First-principles data

Calculations on GaHg2AgTe4 (Pmn2_1) with r2SCAN+rVV10 yield a modulus of elasticity in shear of 15 GPa and an elastic modulus (E) of 40 GPa. With a learned potential, quasi-harmonic to first order, on a structure that the potential relaxed and DFT didn't, we obtain for SnPdErLi (F-43m) an α_c (300 K, MLIP) of 13.2 10⁻⁶/K.